DFT results

Within DFT-r2SCAN, Ca4SeS3 (#221) is found to have a formation enthalpy of -2.41 eV/atom.